Computed values

Crystal	System	Functional	Remark	Result
near-interface oxygen vacancy at the Al2O3/In0.5Ga0.5As(001) interface with cation termination	5.8 Å into the amorphous Al2O3 from interface 2, the lower cation-terminated (001) face of In0.5Ga0.5As against Al2O3, at a site bonded to 3 Al	TASK	one site in one model; a nearby site is lower; a lower state of another sort isn't counted; not converged with the cell's size; a lower structure may be missing; the same calculation in HSE06 missed its lab check	transition level above valence band of In0.5Ga0.5As (+2/0) 0.44 eV
rutile cell of 8 TiO2 formula units in which carbon replaces 1 of the titanium atoms	stress-free, space group Cm, the ideal rutile cell's axes a ≤ b	r2SCAN+rVV10	not checked against measurements; the cell is polar, so this may be a frozen ferroelectric's response; undoped rutile TiO2 comes out much too soft; includes local shifts around the defects	ionic polarization from formal charges 33.8 μC/cm²
reaction Ru(chd)(CO)3* → Ru(cyclo[CH2CHCHCHCHCH])(CO)3* + H* on Ru(0001) precovered with 5.0 O per nm²	1.59 nm² cell, chd: 1,3-cyclohexadiene	r2SCAN+rVV10//rev-vdW-DF2	the same calculation in rev-vdW-DF2 missed its lab check on clean surfaces' barriers; the barrier may be too high, as the path starts above the reactants' lowest state; it binds differently on the clean surface	energy of the transition state less that on the clean surface, both relative to the gas 1.53 eV
oxygen vacancy in amorphous Ga–Zn–O (Ga:Zn = 1:2)	mean across sites	r²SCAN	a learned potential made the glass; not checked against measurements; the RPA puts such levels lower in energy	transition level below conduction band (+2/0) 0.00 eV; transition level below conduction band (+2/0, after any downhill hop at each charge) -0.09 eV; transition level below conduction band (+2/0, with both charges kept at one site) 0.16 eV
C-type Y2O3	F_{O}-H_{i} pair, most stable configuration of each charge state	HSE	not checked against measurements	lowest principal value of the elastic dipole (positive if it expands the crystal) (charge 0) 2.8 eV; middle principal value of the elastic dipole (positive if it expands the crystal) (charge 0) 3.5 eV; highest principal value of the elastic dipole (positive if it expands the crystal) (charge 0) 4.9 eV
α-cristobalite SiO2 (101) with silanol number αOH = 4.9 nm⁻² (single silanols)	surface O atom (bonded to Si, and to Ga of the adsorbate; accepting an H bond from O; 0.3 Å below the adsorbate-free surface's top heavy atom) beside the adsorbed product of the step O-GaMe2* + O3 → O-GaMe(CH2-OOOH)* (earlier: GaMe3 binds at O-H and loses Me as CH4), adsorbed at a surface density of 0.61 × 10¹⁴ per cm²	r2SCAN+rVV10	the product may have lower forms	bond length O-Si 1.60 Å; bond length O-Ga (to the adsorbate) 1.87 Å; hydrogen-bond length from H to its acceptor (accepted from O) 1.63 Å
oxygen vacancy in amorphous In–Ga–Zn–O (In:Ga:Zn = 2:1:2)	mean across sites	HISS	a learned potential made the glass; leaves out levels buried in the valence band, so may be too shallow; some of its traps are shallow in r2SCAN, and may ionise in a larger cell	filled Kohn-Sham defect level relative to the conduction band minimum (charge 0) -1.70 eV
Cl-covered Si(001)-2×1, strained by −3.0% in its plane	reaction Sn (second layer) + Si (top layer) → Sn (top layer) + Si (second layer) (direct exchange between the top two layers; the two bonded atoms swap places directly, with no adatom or vacancy to help), 2.22 nm² cell	RPBE//r2SCAN+rVV10	not checked against measurements	reaction energy -0.17 eV